formula  system  theory  remark  result
clean Cu(111) surface  P atom (bonded to 3 N, and to Cu of the surface) of intact adsorbed P(NMe2)3, adsorbed at an areal density of 1.14/nm²  RPBE ΔSCF on r2SCAN+rVV10 geometries  not checked against measurements  core-level P 2p3/2 binding-energy shift (relative to P bonded to 3 N in gaseous P(NMe2)3, after adding the adsorbate-free surface's work function) 0.32 eV
TiN(100) (clean surface)  P atom (in C4H10O3P; bonded to 3 O and C) of reacted BuPO3H2 (split into C4H10O3P (on Ti) and H (on Ti)), adsorbed at an areal density of 0.56/nm²  PBEsol ΔSCF on r2SCAN+rVV10 geometries  not checked against measurements; other products may be lower; the hole is probably overscreened in this small cell  core-level P 2p3/2 binding-energy shift (relative to P bonded to 3 O and C in gaseous BuPO3H2, after adding the adsorbate-free surface's work function) -2.95 eV